Task: estimate the optB86b-vdW result for TiSe3 (titanium triselenide) (#11).
Answer: exfoliation energy 25.9 meV/Å², depth of a free layer's highest filled level below the vacuum's 5.07 eV, net moment of a free layer 0 μB per nm², calculated excess of a free layer's band gap over the crystal's 0.00 eV and step in the vacuum level across a free layer 0.00 eV

Q: What does rev-vdW-DF2 give for ordered GeSe0.5S0.5 (#26)?
A: The exfoliation energy is 31.0 meV/Å².